Calculated properties

trigonal EuB₂O₃F₂ (P321) by r²SCAN (remark: the magnetic order is undecided) => magnetic moment per atom 0.88 Bohr magnetons per atom